Computed values

At the r2SCAN meta-GGA level, Lu4Rh7Ge6 (Im-3m, No. 229) shows a shear modulus of 90.3 GPa, a modulus of elasticity of 227 GPa, a transverse contraction ratio of 0.26, a density of 10.9 g/cc, a K of 156 GPa and an A^U of 0.06.
At the r2SCAN+rVV10 level, Mo2Sb2O11 (R-3m, No. 166) shows a shear modulus of 31.0 GPa, a modulus of elasticity of 78.3 GPa, a transverse contraction ratio of 0.26, a density of 4.52 g/cc, a K of 37.8 GPa and an A^U of 2.3.
At the r2SCAN meta-GGA level, CaBe13 (Fm-3c) shows a shear modulus of 127 GPa, a modulus of elasticity of 267 GPa, a transverse contraction ratio of 0.05, a density of 1.94 g/cc, a K of 100 GPa and an A^U of 0.06. When it is measured, the density is 1.904 g/cm³ (X-ray density).
According to r2SCAN meta-GGA, Ba2Sr5B4S13 (C2/c, No. 15) has a shear modulus of 21.8 GPa, a modulus of elasticity of 54.9 GPa, a transverse contraction ratio of 0.26, a density of 3.39 g/cc, a K of 38.2 GPa and an A^U of 0.12.
According to r2SCAN meta-GGA, AgGeO(AsO4) (C2/c, No. 15) has a shear modulus of 44.9 GPa, a modulus of elasticity of 121 GPa, a transverse contraction ratio of 0.35, a density of 6.04 g/cc, a K of 128 GPa and an A^U of 3.5.
At the r2SCAN meta-GGA level, Pt5GaAs (P4/mmm, No. 123) shows a shear modulus of 66.3 GPa, a modulus of elasticity of 180 GPa, a transverse contraction ratio of 0.36, a density of 16.9 g/cc, a K of 216 GPa and an A^U of 0.63.
At the r2SCAN meta-GGA level, Pd5Cu2Au5 (C2/m, No. 12) shows a shear modulus of 43.2 GPa, a modulus of elasticity of 119 GPa, a transverse contraction ratio of 0.38, a density of 14.7 g/cc, a K of 168 GPa and an A^U of 1.4.
According to r2SCAN meta-GGA, ScRh3Zn2 (P-3m1, No. 164) has a shear modulus of 73.6 GPa, a modulus of elasticity of 194 GPa, a transverse contraction ratio of 0.32, a density of 9.41 g/cc, a K of 176 GPa and an A^U of 0.31.
At the r2SCAN meta-GGA level, CaLaPd10 (Pmmm, No. 47) shows a shear modulus of 49.9 GPa, a modulus of elasticity of 133 GPa, a transverse contraction ratio of 0.33, a density of 9.47 g/cc, a K of 133 GPa and an A^U of 0.07.
According to r2SCAN meta-GGA, CaIrGeSi2 (I4mm, No. 107) has a shear modulus of 39.9 GPa, a modulus of elasticity of 107 GPa, a transverse contraction ratio of 0.34, a density of 6.68 g/cc, a K of 111 GPa and an A^U of 0.45.
At the r2SCAN meta-GGA level, Ca2MgInN (P4/mmm, No. 123) shows a shear modulus of 40.2 GPa, a modulus of elasticity of 98.1 GPa, a transverse contraction ratio of 0.22, a density of 3.62 g/cc, a K of 57.8 GPa and an A^U of 0.52.
According to r2SCAN meta-GGA, SrAg2PdF6 (P21/c) has a shear modulus of 13.9 GPa, a modulus of elasticity of 38.1 GPa, a transverse contraction ratio of 0.37, a density of 5.64 g/cc, a K of 45.2 GPa and an A^U of 1.4.